Calculated properties

When ZrTe$_{2}$O$_{8}$ [No. 164] is calculated with PBE+D3(BJ) (remark: doubtful), the hole mass (harmonic mean over directions) is 3.673 m_e.